r²SCAN run on Fe₂PtNi (P2/m) finished: net spin moment = 1.8 Bohr magnetons per atom
PBE run on Lu2CoIn3 (P63/mmc), spins ferromagnetic finished: net spin moment = 0.0 Bohr magnetons per atom
PBEsol run on VNbO₄ (Cmmm), +1% biaxial strain in the (010) plane finished: net spin moment = 0.3 Bohr magnetons per atom
PBEsol run on CoAg (P4/mmm) finished: net spin moment = 0.9 Bohr magnetons per atom